Relaxed structures from a DFT study of these cases:
- a Si dangling bond (backed by two Si and one Ge, a model of the Pb1 centre) with added SH near the interface of SiO2 on Si0.75Ge0.25(001) strained to Si
- a Si dangling bond (backed by two Si and one Ge, a model of the Pb1 centre) near the interface of SiO2 on Si0.75Ge0.25(001) strained to Si

They can include metastable forms and reference structures, such as a clean host or a free molecule. Learned potentials proposed many of the starting structures, and made any amorphous part.

A periodic cell (Ge20H6O69SSi113), relaxed in r2SCAN:
209
Lattice="10.8886 0 0 0 10.8886 0 0.5327 0.1803 30.2467" pbc="T T T"
O 2.816 8.217 0.145
O 8.323 2.724 0.243
Si 4.423 4.111 0.626
Si 1.662 7.117 0.585
Si 3.945 9.334 0.615
Si 1.285 1.302 0.706
Si 9.149 9.11 0.749
Si 7.259 1.567 0.756
Si 9.432 3.797 0.835
Si 7.452 7.394 0.757
Si 2.821 5.425 1.824
Si 5.58 8.222 1.938
Si 2.834 0.061 1.956
Si 8.313 5.541 1.967
Si 0.101 8.214 1.964
Si 5.689 2.772 2.051
Si 8.3 10.863 2.093
Si 0.044 2.63 2.171
Si 4.197 6.795 3.248
Si 4.21 1.423 3.321
Si 1.498 4.097 3.304
Si 1.469 9.58 3.33
Si 6.991 4.17 3.393
Si 9.694 6.827 3.371
Si 6.847 9.575 3.401
Si 9.61 1.303 3.516
Si 2.863 8.197 4.642
Si 2.867 2.786 4.698
Ge 5.523 5.469 4.736
Si 8.29 8.213 4.702
Ge 5.501 0.045 4.783
Si 8.304 2.782 4.776
Ge 0.134 5.435 4.751
Ge 0.122 10.846 4.831
Ge 1.508 1.428 6.141
Si 4.172 4.108 6.147
Ge 1.521 6.868 6.119
Ge 6.93 6.87 6.134
Si 4.141 9.528 6.131
Ge 6.914 1.442 6.169
Si 9.649 4.093 6.173
Si 9.598 9.511 6.18
Si 5.526 2.789 7.541
Si 10.999 2.758 7.548
Si 2.85 5.481 7.53
Si 8.286 5.466 7.514
Si 5.529 8.225 7.518
Si 10.988 8.19 7.521
Si 2.83 10.907 7.522
Si 8.276 10.92 7.536
Si 4.162 1.416 8.869
Si 9.614 1.411 8.905
Si 1.488 4.111 8.884
Si 6.92 4.123 8.887
Si 9.627 6.84 8.874
Si 4.184 6.867 8.898
Si 1.459 9.554 8.878
Si 6.895 9.573 8.885
Si 8.27 8.21 10.221
Si 2.854 2.782 10.261
Si 8.267 2.787 10.277
Ge 5.545 5.478 10.284
Ge 10.975 5.452 10.257
Si 2.833 8.241 10.263
Ge 5.502 10.943 10.267
Ge 10.968 10.9 10.281
Si 9.567 9.531 11.647
Ge 1.493 1.42 11.664
Ge 6.862 1.46 11.695
Si 4.185 4.112 11.689
Si 9.603 4.129 11.68
Ge 1.487 6.842 11.656
Ge 6.94 6.879 11.691
Si 4.144 9.6 11.684
Si 10.981 2.784 13.006
Si 10.912 8.153 12.991
Si 5.532 8.272 13.017
Si 8.196 10.886 12.999
Si 2.878 5.488 13.058
Si 8.286 5.485 13.098
Si 2.823 10.951 13.109
Si 5.504 2.823 13.152
Si 9.561 1.396 14.256
Si 1.38 9.496 14.295
Si 1.483 4.113 14.362
Si 4.235 6.916 14.391
Si 6.867 9.572 14.442
Si 4.138 1.459 14.536
Si 6.908 4.2 14.509
Si 9.601 6.874 14.482
Si 10.849 10.837 15.54
Si 8.28 2.723 15.737
Si 2.771 8.227 15.681
Ge 11.041 5.483 15.79
Si 8.263 8.275 15.839
Si 2.948 3.03 15.864
Ge 5.719 5.769 15.897
Ge 5.527 10.954 15.886
O 1.042 0.901 16.331
Si 10.047 3.667 16.949
Si 4.092 4.621 17.066
Si 1.76 6.66 17.092
Si 3.975 9.606 17.107
Si 9.405 9.878 17.078
Si 7.2 1.207 17.166
O 2.259 2.712 17.386
Si 0.79 2.035 17.453
Ge 7.019 7.119 17.498
O 2.937 5.657 17.625
O 8.32 10.992 17.638
H 3.068 10.508 17.873
O 4.697 3.815 18.339
O 1.055 7.298 18.404
O 10.187 9.3 18.396
O 6.648 2.01 18.469
Si 5.402 8.524 18.581
O 0.376 1.308 18.831
O 7.113 4.579 19.022
Si 6.052 3.389 19.1
S 9.693 4.14 19.1
O 9.463 6.931 19.244
Si 10.676 7.955 19.166
H 10.904 4.71 19.273
Si 8.15 5.886 19.33
O 5.96 9.827 19.441
O 4.77 7.501 19.708
Si 10.929 1.307 20.411
O 5.669 3.096 20.628
O 11.229 8.338 20.637
O 9.334 1.167 20.707
O 0.596 2.686 21.005
O 7.908 6.054 20.961
Si 5.688 10.346 20.959
O 4.662 0.698 21.076
O 0.771 10.921 21.1
Si 4.65 7.59 21.324
O 3.171 2.801 21.441
Si 4.668 2.247 21.556
O 1.653 4.976 21.625
O 7.086 10.844 21.564
O 3.123 7.246 21.723
Si 11.037 9.543 21.686
O 5.056 9.096 21.78
Si 8.625 0.254 21.855
Si 1.734 3.362 21.914
O 9.442 9.747 21.927
O 5.612 6.533 22.061
Si 7.096 5.963 22.353
Si 2.39 6.078 22.556
O 7.026 4.432 22.896
O 5.246 2.426 23.061
O 0.862 9.203 23.086
O 8.733 1.015 23.269
O 1.362 2.97 23.43
O 3.512 5.231 23.359
O 7.723 6.874 23.551
O 1.392 6.704 23.651
Si 6.223 3.429 23.882
H 1.863 3.344 24.163
Si 0.68 8.045 24.2
O 10.022 7.71 24.415
Si 8.127 1.189 24.748
O 7.213 2.521 24.777
O 5.352 4.322 24.916
Si 3.95 5.108 24.899
Si 8.593 7.165 24.883
O 7.253 10.755 25.138
O 2.757 4.229 25.571
O 4.087 6.569 25.559
O 1.31 8.534 25.589
O 9.379 1.409 25.748
O 8.754 5.773 25.713
O 7.962 8.306 25.862
O 5.458 8.83 25.957
H 2.796 10.544 26.028
Si 6.922 9.521 26.142
O 0.788 2.698 26.42
Si 4.567 7.659 26.658
Si 2.138 9.403 26.674
Si 10.183 2.229 26.879
Si 2.067 3.57 26.876
O 9.365 3.593 27.215
Si 8.996 5.177 27.199
O 3.268 8.392 27.292
O 3.162 2.61 27.567
O 6.969 10.162 27.642
O 5.331 4.153 27.654
O 5.425 6.837 27.77
O 1.124 9.964 27.806
O 1.678 4.772 27.872
O 10.223 6.022 27.873
O 5.418 1.444 27.955
O 7.639 5.38 28.049
O 10.369 1.192 28.117
Si 4.613 2.815 28.244
Si 6.057 5.45 28.33
Si 6.191 0.223 28.703
Si 0.595 5.549 28.783
Si 11.039 10.772 28.813
O 9.925 9.754 29.415
O 1.375 6.772 29.498
O 5.124 10.198 29.516
H 7.704 7.345 29.567
O 7.247 0.928 29.697
O 4.448 3.112 29.831
O 10.899 4.5 29.854
O 5.798 5.363 29.936
H 2.332 2.429 29.958
O 0.966 0.352 30.124

A periodic cell (Ge20H6O69SSi113), relaxed in r2SCAN:
209
Lattice="10.8886 0 0 0 10.8886 0 0.5327 0.1803 30.2467" pbc="T T T"
O 2.826 8.206 0.14
O 8.334 2.713 0.239
Si 4.434 4.1 0.627
Si 1.671 7.107 0.581
Si 3.955 9.323 0.609
Si 1.298 1.295 0.704
Si 9.162 9.101 0.746
Si 7.27 1.557 0.754
Si 9.444 3.786 0.831
Si 7.463 7.385 0.753
Si 2.829 5.414 1.82
Si 5.59 8.212 1.934
Si 2.846 0.052 1.952
Si 8.325 5.532 1.962
Si 0.112 8.204 1.962
Si 5.702 2.764 2.051
Si 8.311 10.853 2.091
Si 0.053 2.618 2.168
Si 4.206 6.784 3.243
Si 4.221 1.414 3.318
Si 1.505 4.088 3.301
Si 1.48 9.571 3.327
Si 7.003 4.162 3.391
Si 9.704 6.817 3.368
Si 6.856 9.565 3.398
Si 9.619 1.294 3.514
Si 2.873 8.187 4.638
Si 2.876 2.777 4.695
Ge 0.143 5.425 4.749
Ge 5.532 5.46 4.732
Si 8.299 8.203 4.7
Ge 5.511 0.036 4.781
Si 8.313 2.773 4.774
Ge 0.132 10.837 4.829
Ge 1.516 1.42 6.139
Si 4.18 4.1 6.144
Ge 1.529 6.86 6.116
Ge 6.938 6.862 6.132
Si 4.149 9.52 6.128
Ge 6.923 1.434 6.166
Si 9.657 4.084 6.171
Si 9.606 9.503 6.177
Si 11.007 2.749 7.546
Si 5.534 2.78 7.538
Si 2.858 5.473 7.527
Si 8.293 5.457 7.512
Si 5.536 8.216 7.516
Si 10.996 8.181 7.518
Si 2.838 10.898 7.519
Si 8.284 10.912 7.533
Si 4.171 1.407 8.865
Si 9.621 1.402 8.904
Si 1.495 4.103 8.88
Si 6.926 4.116 8.885
Si 9.635 6.831 8.87
Si 4.19 6.859 8.896
Si 1.465 9.547 8.876
Si 6.902 9.565 8.882
Si 8.278 8.202 10.215
Si 2.86 2.773 10.254
Si 8.272 2.779 10.274
Ge 10.982 5.442 10.255
Ge 5.552 5.472 10.284
Si 2.838 8.233 10.261
Ge 5.51 10.934 10.264
Ge 10.974 10.891 10.282
Si 9.572 9.519 11.646
Ge 1.5 1.415 11.661
Ge 6.87 1.45 11.694
Si 4.187 4.103 11.682
Si 9.607 4.12 11.678
Ge 1.491 6.835 11.654
Ge 6.949 6.876 11.687
Si 4.15 9.592 11.682
Si 10.985 2.775 13.004
Si 10.914 8.141 12.995
Si 5.542 8.268 13.015
Si 8.202 10.875 12.999
Si 5.504 2.815 13.143
Si 2.881 5.48 13.053
Si 8.293 5.48 13.095
Si 2.827 10.943 13.106
Si 9.574 1.379 14.254
Si 1.384 9.488 14.293
Si 1.479 4.112 14.359
Si 4.247 6.905 14.381
Si 6.87 9.57 14.448
Si 4.141 1.454 14.532
Si 6.908 4.193 14.493
Si 9.603 6.864 14.492
Si 10.855 10.819 15.553
Si 8.284 2.718 15.71
Si 2.784 8.217 15.665
Ge 11.048 5.477 15.807
Si 8.257 8.265 15.846
Si 2.943 3.025 15.852
Ge 5.723 5.754 15.891
Ge 5.529 10.957 15.892
O 1.044 0.877 16.353
Si 10.043 3.649 16.939
Si 4.092 4.608 17.052
Si 1.78 6.66 17.089
Si 3.974 9.6 17.1
Si 9.399 9.865 17.088
Si 7.212 1.219 17.158
O 2.257 2.709 17.373
Si 0.791 2.029 17.457
Ge 7.01 7.103 17.501
O 8.327 0.111 17.635
O 2.953 5.655 17.621
H 3.059 10.496 17.864
O 4.688 3.777 18.314
O 1.096 7.354 18.381
O 10.155 9.284 18.423
O 6.709 2.048 18.47
Si 5.39 8.512 18.577
O 0.388 1.318 18.848
Si 6.025 3.381 19.115
S 9.78 4.192 19.083
O 7.029 4.617 19.141
O 9.499 6.845 19.123
Si 10.676 7.918 19.143
Si 8.143 5.863 19.333
H 9.092 3.075 19.403
O 5.946 9.809 19.45
O 4.746 7.488 19.693
Si 10.951 1.249 20.426
O 5.616 3.025 20.619
O 11.175 8.255 20.644
O 9.343 1.121 20.689
O 7.99 6.093 20.973
Si 5.685 10.303 20.977
O 4.64 0.635 21.131
O 0.57 2.614 21.079
O 0.774 10.837 21.074
Si 4.656 7.543 21.312
O 3.143 2.731 21.495
Si 4.645 2.191 21.586
O 1.658 4.928 21.649
O 7.085 10.826 21.562
O 3.133 7.2 21.727
Si 11.021 9.475 21.681
O 5.085 9.035 21.794
Si 8.626 0.222 21.85
O 9.433 9.711 21.933
Si 1.714 3.321 21.956
O 5.633 6.471 22.006
Si 7.125 5.945 22.335
Si 2.403 6.033 22.565
O 7.06 4.402 22.855
O 5.264 2.404 23.071
O 0.859 9.147 23.076
O 8.751 0.996 23.254
O 3.538 5.197 23.361
O 1.345 2.963 23.482
O 7.704 6.852 23.56
O 1.417 6.663 23.67
Si 6.255 3.417 23.864
H 1.869 3.336 24.199
Si 0.685 7.999 24.201
O 10.027 7.654 24.402
Si 8.154 1.177 24.738
O 7.248 2.514 24.762
O 5.401 4.323 24.901
Si 3.988 5.09 24.898
Si 8.591 7.139 24.882
O 7.278 10.747 25.136
O 4.119 6.557 25.547
O 2.804 4.21 25.586
O 1.3 8.507 25.591
O 9.412 1.397 25.731
O 8.743 5.749 25.717
O 7.98 8.295 25.857
O 5.476 8.824 25.955
H 2.793 10.515 26.002
Si 6.942 9.512 26.139
O 0.809 2.696 26.423
Si 4.588 7.648 26.649
Si 2.143 9.378 26.662
Si 10.205 2.216 26.87
Si 2.091 3.56 26.883
O 9.374 3.572 27.21
Si 9.003 5.155 27.199
O 3.28 8.373 27.275
O 3.173 2.59 27.582
O 6.989 10.152 27.64
O 5.338 4.142 27.652
O 5.445 6.826 27.763
O 1.141 9.946 27.803
O 5.437 1.433 27.95
O 1.699 4.767 27.873
O 10.235 6.001 27.863
O 10.386 1.175 28.105
O 7.652 5.356 28.06
Si 4.629 2.8 28.246
Si 6.067 5.437 28.329
Si 6.207 0.21 28.7
Si 0.607 5.537 28.778
Si 11.057 10.759 28.807
O 9.942 9.744 29.413
O 1.378 6.765 29.496
O 5.137 10.185 29.509
H 7.715 7.336 29.563
O 7.259 0.915 29.697
O 4.471 3.094 29.834
O 10.911 4.487 29.849
O 5.801 5.356 29.934
H 2.347 2.429 29.964
O 0.986 0.345 30.114

A periodic cell (Ge20H6O69SSi113), relaxed in r2SCAN:
209
Lattice="10.8886 0 0 0 10.8886 0 0.5327 0.1803 30.2467" pbc="T T T"
O 2.817 8.203 0.14
O 8.328 2.713 0.239
Si 4.421 4.111 0.632
Si 1.658 7.107 0.58
Si 3.944 9.321 0.611
Si 1.293 1.293 0.703
Si 9.154 9.109 0.74
Si 7.258 1.565 0.758
Si 9.44 3.787 0.825
Si 7.459 7.386 0.75
Si 2.817 5.416 1.826
Si 5.584 8.209 1.931
Si 2.837 0.047 1.956
Si 8.322 5.531 1.96
Si 0.103 8.207 1.96
Si 5.693 2.771 2.053
Si 8.3 10.854 2.091
Si 0.046 2.615 2.165
Si 4.202 6.781 3.245
Si 4.218 1.41 3.318
Si 1.501 4.079 3.304
Si 1.475 9.564 3.33
Si 7.003 4.16 3.394
Si 9.701 6.813 3.368
Si 6.852 9.558 3.398
Si 9.614 1.289 3.513
Si 2.869 8.18 4.642
Si 2.874 2.768 4.698
Ge 5.529 5.454 4.734
Si 8.295 8.195 4.701
Ge 5.508 0.028 4.782
Si 8.312 2.766 4.776
Ge 0.139 5.417 4.75
Ge 0.126 10.829 4.83
Ge 1.517 1.405 6.141
Si 4.183 4.088 6.146
Ge 1.53 6.845 6.119
Ge 6.937 6.851 6.135
Si 4.149 9.509 6.132
Ge 6.924 1.421 6.168
Si 9.66 4.071 6.175
Si 9.605 9.49 6.179
Si 11.01 2.732 7.549
Si 5.538 2.767 7.541
Si 8.294 5.444 7.514
Si 2.859 5.456 7.53
Si 5.536 8.203 7.52
Si 10.996 8.165 7.521
Si 2.838 10.884 7.524
Si 8.285 10.896 7.537
Si 4.175 1.393 8.868
Si 9.627 1.381 8.909
Si 1.503 4.08 8.885
Si 6.935 4.098 8.89
Si 4.192 6.841 8.901
Si 9.636 6.811 8.874
Si 1.467 9.526 8.879
Si 6.904 9.548 8.887
Si 8.278 8.181 10.22
Si 2.87 2.752 10.267
Si 8.285 2.76 10.28
Ge 10.983 5.414 10.254
Ge 5.557 5.45 10.285
Si 2.837 8.21 10.267
Ge 5.515 10.921 10.268
Ge 10.978 10.866 10.289
Ge 1.51 1.385 11.667
Ge 6.883 1.431 11.697
Si 4.205 4.081 11.695
Si 9.627 4.088 11.693
Ge 1.491 6.799 11.655
Ge 6.953 6.847 11.693
Si 9.575 9.492 11.653
Si 4.152 9.576 11.678
Si 11.011 2.742 13.025
Si 10.905 8.093 12.995
Si 5.541 8.249 13.006
Si 8.215 10.858 13.005
Si 2.884 5.449 13.058
Si 8.303 5.449 13.098
Si 2.833 10.913 13.117
Si 5.53 2.794 13.158
Si 9.591 1.349 14.272
Si 1.382 9.434 14.279
Si 1.518 4.069 14.387
Si 4.231 6.901 14.37
Si 6.87 9.548 14.435
Si 4.166 1.425 14.534
Si 6.948 4.161 14.52
Si 9.611 6.809 14.51
Si 10.879 10.769 15.551
Si 2.762 8.183 15.686
Si 8.342 2.693 15.751
Ge 11.044 5.393 15.819
Si 8.258 8.249 15.828
Si 3.001 2.983 15.891
Ge 5.714 5.75 15.852
Ge 5.539 10.923 15.901
O 1.139 0.797 16.288
Si 10.125 3.548 17.021
Si 7.242 1.18 17.15
Si 4.134 4.606 17.071
Si 1.759 6.596 17.093
Si 3.898 9.638 17.096
Si 9.41 9.821 17.094
Si 0.864 1.91 17.433
O 2.332 2.608 17.402
Ge 6.861 7.219 17.455
O 2.955 5.613 17.634
O 8.338 10.95 17.644
H 2.978 10.567 17.804
O 6.725 2.026 18.445
O 4.848 3.911 18.358
O 1.047 7.24 18.405
O 10.093 9.157 18.43
Si 5.277 8.569 18.591
O 0.489 1.122 18.796
O 7.351 4.566 18.982
Si 6.205 3.425 19.076
O 9.434 6.683 19.051
Si 10.605 7.786 19.136
S 9.971 3.88 19.16
H 0.378 4.243 19.233
Si 7.936 6.075 19.305
O 5.923 9.828 19.444
O 4.706 7.518 19.729
Si 11.006 1.127 20.37
O 5.848 3.152 20.613
O 9.405 1.031 20.69
O 11.026 8.091 20.666
O 7.765 6.264 20.926
O 4.746 0.775 21.049
Si 5.677 10.353 20.962
O 0.779 10.663 20.987
O 0.76 2.42 21.066
O 3.315 2.913 21.326
Si 4.55 7.625 21.344
Si 4.79 2.325 21.508
O 7.11 10.748 21.565
O 1.607 4.853 21.699
O 3.037 7.185 21.719
Si 10.994 9.362 21.665
O 4.921 9.153 21.764
Si 8.65 0.179 21.855
Si 1.845 3.238 21.912
O 9.436 9.662 22.006
O 5.539 6.63 22.137
Si 7.041 6.089 22.371
Si 2.361 5.989 22.576
O 7.045 4.544 22.873
O 5.321 2.495 23.028
O 0.888 9.05 23.034
O 8.732 1.001 23.237
O 1.631 2.759 23.434
O 3.541 5.197 23.353
O 7.711 6.972 23.558
O 1.389 6.59 23.713
Si 6.283 3.501 23.86
H 2.063 3.229 24.155
Si 0.704 7.965 24.212
O 10.045 7.664 24.457
Si 8.145 1.213 24.719
O 7.289 2.587 24.73
O 5.405 4.362 24.916
Si 3.983 5.113 24.896
Si 8.587 7.197 24.903
O 7.236 10.81 25.138
O 4.098 6.584 25.541
O 2.81 4.218 25.579
O 1.35 8.513 25.57
O 9.404 1.409 25.714
O 8.685 5.793 25.725
O 7.994 8.368 25.867
O 5.477 8.839 25.941
H 2.797 10.546 26.016
Si 6.926 9.561 26.135
O 0.796 2.713 26.396
Si 4.587 7.668 26.644
Si 2.152 9.398 26.661
Si 10.195 2.231 26.853
Si 2.074 3.577 26.868
O 9.364 3.591 27.182
Si 8.977 5.171 27.194
O 3.292 8.402 27.286
O 3.143 2.609 27.59
O 6.966 10.183 27.64
O 5.308 4.157 27.655
O 1.672 4.79 27.846
O 5.446 6.838 27.75
O 1.121 9.949 27.785
O 10.209 6.016 27.861
O 5.406 1.448 27.956
O 10.381 1.191 28.089
O 7.634 5.344 28.072
Si 4.6 2.816 28.251
Si 6.049 5.446 28.33
Si 6.182 0.23 28.706
Si 0.586 5.548 28.769
Si 11.048 10.771 28.793
O 9.932 9.76 29.408
O 1.363 6.767 29.495
O 5.121 10.193 29.514
H 7.71 7.336 29.56
O 7.238 0.932 29.7
O 4.455 3.107 29.84
O 10.899 4.487 29.835
O 5.778 5.372 29.934
H 2.349 2.436 29.976
O 0.987 0.353 30.094

A periodic cell (Ge20H6O69SSi113), relaxed in HSE06:
209
Lattice="10.8886 0 0 0 10.8886 0 0.5327 0.1803 30.2467" pbc="T T T"
O 2.834 8.19 0.172
O 8.33 2.706 0.271
Si 4.438 4.1 0.634
Si 1.681 7.09 0.605
Si 3.958 9.309 0.637
Si 1.299 1.275 0.719
Si 7.267 1.548 0.77
Si 7.473 7.374 0.784
Si 9.17 9.095 0.766
Si 9.442 3.775 0.858
Si 2.843 5.409 1.843
Si 2.838 0.031 1.972
Si 8.326 5.519 1.989
Si 0.116 8.189 1.977
Si 5.596 8.2 1.954
Si 5.696 2.752 2.058
Si 8.31 10.844 2.105
Si 0.059 2.604 2.181
Si 4.216 1.403 3.326
Si 1.513 4.074 3.31
Si 4.212 6.777 3.263
Si 1.48 9.552 3.344
Si 6.999 4.147 3.402
Si 9.706 6.807 3.383
Si 6.861 9.554 3.41
Si 9.62 1.284 3.525
Si 2.879 2.766 4.703
Ge 5.534 5.448 4.745
Si 2.876 8.176 4.652
Si 8.302 8.193 4.708
Si 8.314 2.763 4.781
Ge 0.149 5.412 4.756
Ge 0.13 10.823 4.838
Ge 5.51 10.915 4.786
Ge 1.518 1.409 6.145
Ge 1.532 6.846 6.125
Ge 6.942 6.851 6.139
Si 4.151 9.509 6.136
Ge 6.924 1.422 6.172
Si 4.181 4.087 6.153
Si 9.66 4.072 6.176
Si 9.605 9.49 6.186
Si 11.008 2.739 7.549
Si 5.535 2.77 7.542
Si 8.299 5.446 7.515
Si 2.861 5.46 7.533
Si 5.538 8.206 7.52
Si 10.997 8.169 7.521
Si 2.841 10.887 7.523
Si 8.285 10.9 7.537
Si 4.171 1.398 8.866
Si 9.621 1.392 8.902
Si 1.498 4.09 8.882
Si 6.931 4.103 8.883
Si 4.192 6.849 8.895
Si 9.635 6.822 8.871
Si 1.468 9.533 8.873
Si 6.905 9.554 8.883
Si 8.279 8.191 10.214
Si 2.864 2.763 10.254
Si 8.275 2.768 10.27
Ge 10.985 5.434 10.252
Ge 5.554 5.459 10.276
Si 2.84 8.222 10.257
Ge 5.512 10.925 10.261
Ge 10.976 10.879 10.273
Si 9.575 9.511 11.639
Ge 1.501 1.4 11.654
Ge 6.872 1.441 11.692
Si 4.193 4.092 11.679
Si 9.608 4.111 11.669
Ge 1.497 6.823 11.653
Ge 6.947 6.862 11.681
Si 4.149 9.582 11.674
Si 10.986 2.767 12.989
Si 2.889 5.467 13.049
Si 10.919 8.138 12.984
Si 5.534 8.254 13.002
Si 8.207 10.863 12.991
Si 5.509 2.806 13.143
Si 8.293 5.465 13.084
Si 2.83 10.931 13.098
Si 9.572 1.381 14.238
Si 1.488 4.092 14.342
Si 1.39 9.482 14.286
Si 4.242 6.899 14.378
Si 6.868 9.551 14.424
Si 4.142 1.441 14.521
Si 6.914 4.184 14.492
Si 9.601 6.857 14.465
Si 10.852 10.821 15.524
Si 8.288 2.704 15.71
Si 2.781 8.208 15.669
Si 2.946 3.01 15.847
Ge 11.048 5.466 15.761
Si 8.253 8.249 15.819
Ge 5.728 5.755 15.882
Ge 5.531 10.934 15.866
O 1.032 0.87 16.343
Si 10.051 3.652 16.921
Si 4.094 4.603 17.041
Si 9.396 9.854 17.042
Si 7.207 1.192 17.137
Si 1.764 6.639 17.07
Si 3.986 9.584 17.096
Si 0.789 2.021 17.443
O 2.259 2.69 17.361
Ge 7.024 7.098 17.496
O 2.939 5.637 17.597
O 8.322 10.974 17.601
H 3.076 10.487 17.854
O 4.708 3.801 18.31
O 10.18 9.266 18.349
O 6.656 2.005 18.431
O 1.043 7.269 18.375
Si 5.407 8.51 18.581
O 0.371 1.327 18.833
O 7.118 4.561 19.019
Si 6.056 3.373 19.076
S 9.697 4.136 19.064
Si 10.675 7.939 19.14
H 10.902 4.71 19.235
Si 8.159 5.864 19.328
O 9.466 6.916 19.256
O 5.956 9.816 19.436
O 4.784 7.494 19.714
Si 10.93 1.321 20.412
O 5.662 3.067 20.597
O 11.246 8.355 20.593
O 9.339 1.183 20.72
O 0.6 2.697 21.005
O 7.92 6.019 20.959
Si 5.692 10.338 20.951
O 4.658 0.681 21.07
O 0.771 10.931 21.088
Si 4.671 7.585 21.329
O 3.173 2.792 21.434
Si 4.667 2.231 21.538
O 7.092 10.845 21.541
O 1.67 4.972 21.638
O 3.149 7.232 21.73
Si 11.039 9.546 21.652
Si 8.629 0.245 21.843
O 5.07 9.091 21.78
Si 1.743 3.359 21.915
O 9.444 9.739 21.88
O 5.645 6.545 22.069
Si 7.119 5.951 22.356
Si 2.405 6.077 22.564
O 7.02 4.425 22.901
O 5.251 2.414 23.036
O 0.853 9.2 23.053
O 8.737 0.965 23.275
O 1.374 2.958 23.426
O 3.517 5.231 23.376
O 7.771 6.847 23.549
O 1.401 6.717 23.643
Si 6.219 3.408 23.87
H 1.864 3.332 24.163
Si 0.694 8.061 24.184
O 10.044 7.723 24.437
Si 8.129 1.168 24.747
O 7.212 2.495 24.752
O 5.34 4.278 24.915
Si 3.954 5.085 24.91
Si 8.619 7.16 24.889
O 7.255 10.745 25.162
O 2.753 4.219 25.58
O 4.113 6.538 25.576
O 1.346 8.576 25.55
O 9.38 1.41 25.74
O 8.789 5.777 25.729
O 7.965 8.297 25.855
O 5.467 8.806 25.976
H 2.836 10.556 26.075
Si 6.925 9.506 26.155
O 0.799 2.673 26.429
Si 4.576 7.635 26.67
Si 2.157 9.402 26.675
Si 10.189 2.212 26.876
Si 2.071 3.551 26.883
O 9.383 3.583 27.214
Si 9.014 5.166 27.208
O 3.268 8.367 27.284
O 3.176 2.603 27.572
O 5.355 4.13 27.667
O 6.964 10.146 27.656
O 5.426 6.814 27.787
O 1.125 9.94 27.802
O 1.673 4.742 27.885
O 10.233 6 27.903
O 5.417 1.426 27.986
O 7.65 5.369 28.045
O 10.367 1.161 28.101
Si 4.622 2.804 28.257
Si 6.071 5.431 28.338
Si 6.196 0.205 28.724
Si 0.605 5.522 28.806
Si 11.048 10.754 28.809
O 9.947 9.737 29.435
O 1.398 6.733 29.523
O 5.141 10.181 29.547
H 7.732 7.317 29.596
O 7.255 0.912 29.711
O 4.446 3.116 29.838
O 10.908 4.482 29.881
O 5.819 5.342 29.943
H 2.38 2.406 29.996
O 0.983 0.352 30.106
